Simulation summary

Calculations on ZrPd<sub>2</sub> intermetallic (Fmmm, orthorhombic) with HISS yield a calculated band gap of 0.00 eV. With optB88-vdW, we obtain for Co<sub>3</sub>PtMn<sub>4</sub> intermetallic (Im-3m, cubic) a calculated band gap of 0.00 eV. Calculations on BiCu<sub>2</sub>LaO<sub>2</sub>Se<sub>2</sub> (P4mm, tetragonal) with WC yield a calculated band gap of 0.27 eV. Calculations on Al<sub>3</sub>NPAs (Imm2, orthorhombic) (under uniaxial strain of +1% in the [010] direction) with r2SCAN meta-GGA yield a calculated band gap of 0.89 eV. Calculations on Li<sub>2</sub>SrGeS<sub>2</sub>Se<sub>2</sub> (C2, monoclinic) (-1% equibiaxial strain in (001)) with HSE06 hybrid DFT yield a calculated band gap of 2.62 eV. With r2SCAN meta-GGA, we obtain for SrAg<sub>2</sub>S<sub>2</sub> (strontium silver sulfide) (P-3m1, trigonal) a calculated band gap of 1.24 eV. With HSE06 hybrid DFT, we obtain for Ni<sub>2</sub>CuGa intermetallic (P4/mmm, tetragonal) (+2.25% [110]/[001] shear strain) a calculated band gap of 0.00 eV. Calculations on beryllium oxide (BeO) (P4<sub>2</sub>/mnm, tetragonal) with HSE06 hybrid DFT yield a calculated band gap of 9.14 eV. Experiment gives BeO (P63mc) a band gap of 10.4 eV.